Computed values

When monoclinic AsBi3Se3 (P21/m, No. 11) is calculated with strained cells' stresses (r2SCAN), the longitudinal modulus used as AMSET input is 38 GPa.